Simulation summary

La3TiAlS7 (space group P63) by r²SCAN => largest single-site spin moment (m_max) 1.315 μ_B
Ag8Al (space group I4/mmm), (001) surface, 8.1 Å film by EAM (force field) => surface formation energy 0.99 J/m^2
tetragonal RuSrSi3(100) surface (space group I4mm), film thickness 6.3 Å by PBEsol => surface formation energy 1.18 J/m^2
tetragonal Rh4Sc4Y5(101) surface (space group I4/m), film thickness 11.8 Å by PBEsol => computed band gap 0.00 eV
cubic IrMoNbZr (space group F-43m) by optB88-vdW => density of states within about 0.4 eV of the Fermi energy 0.497 states/eV per atom
rhombohedral Zn4CdS2Se3 (space group R3m) by PBEsol (remark: without LO-TO splitting) => highest-frequency Γ mode without LO–TO splitting 330 cm⁻¹
RhHfAs, (10-10)-oriented film, ~11 Å thick, indexed on the ordered crystal's axes, outermost Hf replaced by Zr by HSE06 => WF 3.29 eV
orthorhombic Ag2CaSr (space group Pmma), neutral vacancy on the Ca sublattice (V_Ca), 32-atom simulation cell, with respect to the elemental phases by MACE-MPA-0 (machine-learned potential) => formation enthalpy 1.71 eV
tetragonal SnMgK2Te4 (space group I-42m), neutral vacancy on the Mg sublattice (V_Mg), 32-atom simulation cell, with respect to the elemental phases by LDA (remark: doubtful: it includes the strain energy of another functional's geometry) => formation enthalpy 3.74 eV
Sn2Ti2ZrS10, two-dimensional structure by r2SCAN+rVV10 => E_vac − E_VBM 6.75 eV
SrCuO2 (space group Cmcm), Lu substituting for Sr, 1 in 8 by r2SCAN+SOC => density of states within about 0.4 eV of the Fermi energy 0.214 states/eV per atom
monoclinic PdGeSe3 (space group C2/m), Sb dopant on a Se site (Sb_Se) (site 1 of 3), 1 out of 18 by r2SCAN+rVV10 => net μ_spin per cell 1 μ_B, largest single-site spin moment (m_max) 0.331 μ_B
monoclinic K2HOBr(100) surface (space group P21/m), film thickness 6.3 Å by WC => electron affinity 1.14 eV
Ti5VAlC3 (space group R3m), neutral Al-on-V antisite, 40-atom cell, from the pure elements by r²SCAN (remark: doubtful) => formation enthalpy -1.88 eV
tetragonal Bi4BaO6Br2 (space group I4/mmm) by r²SCAN (remark: doubtful) => density of states within about 0.4 eV of the Fermi energy 0.133 states/eV per atom
triclinic Zn3Cd3SSe5 (space group P1), neutral S interstitial (S_i), 24-atom simulation cell, with respect to the elemental phases by PET-MAD-S 1.6 (machine-learned potential) => formation enthalpy 1.45 eV
rhombohedral Sn2Ge3SeTe4 (space group R3m) by r2SCAN+rVV10 => computed band gap 0.47 eV
tetragonal CdLiRbS2 (space group I-4m2) by PBEsol => computed widest DOS gap near the Fermi level EF 1.958 eV, computed electronic gap between occupied and empty levels 1.958 eV
MoSi2-type Au2Al (space group I4/mmm), (101) surface, 6.2 Å film by HSE06 => computed band gap 0.00 eV; vs measured: bulk Au2Al (phase not stated): band gap = 0 eV (metallic, no gap)
CaY2ZrP4 (space group P2/m), neutral Y vacancy (site 1 of 2), 32-atom cell, from the pure elements by r2SCAN+D3(BJ) => formation enthalpy 7.13 eV
trigonal Nb9TaC5 (space group P3m1) by HSE06 => density of states within about 0.4 eV of the Fermi energy 0.259 states/eV per atom
Mo3W2Se10, two-dimensional structure by TASK => computed widest DOS gap near the Fermi level EF 1.724 eV, computed electronic gap between occupied and empty levels 1.724 eV
delafossite YCuO2 (space group R-3m), Mo substituting for Cu, 1 in 13 by r²SCAN => net μ_spin per cell 5 μ_B
monoclinic In3Ag8(100) surface (space group C2/m), film thickness 13.5 Å by r²SCAN => surface formation energy 0.97 J/m^2
orthorhombic HgCd3Se4 (space group Pmn21), Ga dopant on a Hg site (Ga_Hg), 1 out of 4 by PET-MAD-S 1.6 (machine-learned potential) => substitution energy E_sub -0.79 eV
rhombohedral Al3CuRh4 (space group R-3m), neutral vacancy on the Cu sublattice (V_Cu), 32-atom simulation cell, with respect to the elemental phases by OFR2 (remark: doubtful: it includes the strain energy of another functional's geometry) => formation enthalpy 1.36 eV
monoclinic CoNb3Sb (space group P21/m) by r2SCAN+rVV10 => density of states within about 0.4 eV of the Fermi energy 0.725 states/eV per atom
B1 ZnO, neutral vacancy on the Zn sublattice (V_Zn), 32-atom supercell, Zn-rich conditions by optB88-vdW (remark: doubtful: it includes the strain energy of another functional's geometry) => formation enthalpy 3.83 eV
orthorhombic Ni3Ru3CuMo (space group Pmm2) by PET-OMat-S (machine-learned potential) => cell volume per atom 12.8 Å3/atom
tetragonal MoW2 (space group I4/mmm) by HSE03 => computed band gap 0.00 eV
tetragonal Ga2In4P3As3 (space group P-4m2), neutral As-on-In antisite defect (As_In) (site 1 of 2), 24-atom simulation cell, with respect to the elemental phases by PBEsol => formation enthalpy 1.70 eV
rhombohedral Y8Si3Te3Se (space group R-3m), neutral Se interstitial (Se_i), 30-atom simulation cell, with respect to the elemental phases by SevenNet-0 (machine-learned potential) => formation enthalpy -4.53 eV